With PBEsol, we obtain for the Cu₄GaTe₅(11-20) surface (R3m) (d_slab = 4.2 Å) an electron work function of 5.24 eV.
Calculations on an In_Cd center (site 2 of 5) in ordered Cd₀.₈₇₅Zn₀.₁₂₅S (Amm2) (1 out of 14) with SevenNet-0 (machine-learned potential) yield an energy of substitution of -0.16 eV.
Calculations on an In_Sn center in SnGe₅Se₅Te (P3m1) (1 out of 4) with r2SCAN yield a lattice parameter a of 3.989 Å, a c-axis length of 21.83 Å, an average distance from the impurity site to the 6 nearest atoms of 3.095 Å and a relative change in volume per atom of -0.539 %.
With PBEsol+DMFT, we obtain for a Fe_Pt center (site 2 of 2) in Hf₂Pt₂Se₃Te₅ (P1) (1 out of 4) a long-time d-shell moment in the paramagnet (maximum over sites) of 1.496 Bohr magnetons and a largest instantaneous d-shell magnetic moment of 2.078 Bohr magnetons.
With HSE06, we obtain for a neutral Hᵢ center in KNa₂Cu₃P₂ (R-3m) (32-atom host supercell) a theoretical maximum gap around the Fermi energy of 0.235 eV and a theoretical energy gap between occupied and unoccupied states of 0.000 eV.
Calculations on the B2 LaTl(110) surface (d_slab = 11.1 Å) with LDA yield an electron work function of 3.24 eV.
With HSE06, we obtain for the Zr₂TiVN₄(11-20) surface (R3m) (d_slab = 6.2 Å) (remark: doubtful: it includes the strain energy of another functional's geometry) a surface energy γ of 2.46 J/m2.
With PBEsol+SOC, we obtain for the Hf₃MnIr₂(110) surface (P4/mmm) (d_slab = 4.6 Å) (remark: doubtful) an electronic DOS in a window of about ±0.2 eV centered on the Fermi energy of 1.007 states/eV per atom.
Calculations on a neutral Vac_U center in UPd₂Al₃ (P6/mmm) (pure-element reservoirs, 36-atom supercell) with BEEF-vdW (remark: not the ground state; doubtful: it includes the strain energy of another functional's geometry) yield a formation energy of 3.11 eV.
Calculations on the Bi₂SbTe(11-20) surface (R-3m) (d_slab = 6.9 Å) with r2SCAN (remark: doubtful: it includes the strain energy of another functional's geometry) yield a surface energy γ of 0.38 J/m2.
Calculations on an In_Ga center (site 3 of 3) in Ga₅AlN₅As (P3) (6.67% In substitution) with PBEsol yield a theoretical maximum gap around the Fermi energy of 1.200 eV and a theoretical energy gap between occupied and unoccupied states of 1.200 eV.
With r2SCAN+SOC, we obtain for the Y₅PdAl₄(110) surface (P4/mmm) (d_slab = 10.0 Å) (remark: doubtful: it includes the strain energy of another functional's geometry) a surface energy γ of 1.17 J/m2.
Calculations on the SrWO₄(110) surface (Cmc2₁) (d_slab = 7.5 Å) with HSE06 yield a valence band maximum below the vacuum level of 6.85 eV.
With HSE06, we obtain for a (100)-oriented film of FeCo₂Pt (around 7 angstroms thick, outermost iron swapped out for copper) a theoretical bandgap of 0.00 eV.
Calculations on the Rb₂RuCl₅Br(100) surface (I4mm) (d_slab = 3.5 Å) with HSEsol yield a theoretical bandgap of 1.78 eV.
Calculations on Sr₂PbB₃P₃O₁₅ (C2) with MACE-MPA-0 (machine-learned potential) yield an enthalpy of formation of -2.67 eV/atom.
Calculations on the Ni₃AgSn₂Bi(010) surface (Cm) (d_slab = 10.4 Å) with PBEsol yield a surface energy γ of 1.05 J/m2.
Calculations on a neutral Vac_Pd center in Y₃RhPd₂InSn₂ (Cm) (pure-element reservoirs, 27-atom supercell) with MACE-MPA-0 (machine-learned potential) (remark: doubtful: it relaxed to a cell whose proportions differ from the given one's by over 8%) yield a formation energy of 2.12 eV.
With r2SCAN, we obtain for the TiCu₃(100) surface (Pmmn) (d_slab = 8.5 Å) a surface energy γ of 1.94 J/m2.
With r2SCAN, we obtain for a Ge_Ni center in Zr₃NiO (Cmcm) (1 out of 6) a lattice parameter a of 3.386 Å, a lattice constant b of 10.97 Å, a c-axis length of 8.721 Å, an average distance from the impurity site to the 6 nearest atoms of 2.732 Å and a relative change in volume per atom of 1.057 %.
Calculations on a neutral Vac_Pt center in Pt₂AuCu₅ (I4/mmm) (32-atom host supercell) with TM yield an electronic DOS in a window of about ±0.4 eV centered on the Fermi energy of 0.401 states/eV per atom.
With r2SCAN+SOC, we obtain for a Ti_W center (next to 7 Ta and 7 W) in Ta₇W₅ (Cmmm) (1 out of 10) an electronic DOS in a window of about ±0.4 eV centered on the Fermi energy of 0.905 states/eV per atom.
Calculations on TlHfS₂Cl (P2₁/m) with HSE06 yield a closest atom–atom distance of 2.427 Å.
Calculations on RaCa₂As₂ (P-3m1) with r2SCAN yield a V/N of 34.3 Å3/atom.
With PBEsol, we obtain for VCr₂Mn₃ (P4/mmm) an enthalpy of formation of -0.08 eV/atom.
With LDA, we obtain for the (110) surface of TiPtAu (I4mm) (4.7 Å film) an electron work function of 4.74 eV.
With TM, we obtain for a W_Zr center (site 1 of 2) in ordered Hf₀.₂Zr₀.₈C (C2/m) (1 out of 12) (remark: doubtful: it includes the strain energy of another functional's geometry) an energy of substitution of 1.72 eV.
Calculations on P substituting for Sb (site 1 of 3) in Ca2TiPd3Sb4 (C222) (1 in 12) with PBEsol yield a lattice parameter a of 6.186 Å, a lattice constant b of 6.216 Å, a c-axis length of 11.40 Å, an average distance from the impurity site to the 4 nearest atoms of 2.451 Å and a relative change in volume per atom of -1.873 %.
Calculations on a neutral Al-on-Co antisite in Co2PtCu12Al (C2/m) (32-atom cell) with PBEsol yield a mean outward NN displacement Δr around the defect of 0.022 Å and a maximum host-atom displacement of 0.042 Å.
Calculations on a neutral Csᵢ center in CsLiMgS₂ (I-4m2) (pure-element reservoirs, 25-atom supercell) with PET-OMat-S (machine-learned potential) yield a formation energy of 2.30 eV.
Calculations on the Zn₆S₅Te(100) surface (C2) (d_slab = 5.8 Å) with vdW-DF3-opt2 yield an electron affinity (EA) of 3.98 eV.
Calculations on the L12 DyAl₃(111) surface (d_slab = 7.3 Å) with r2SCAN yield a magnetization M of 1.31 μB per atom.